{"compound": "tetragonal MoPd7 intermetallic", "space_group": "I4/mmm, no. 139", "system": "(100) biaxial strain, ε = -1.5%", "method": "GFN1-xTB (tight binding)", "volume [Å³ per atom]": 16}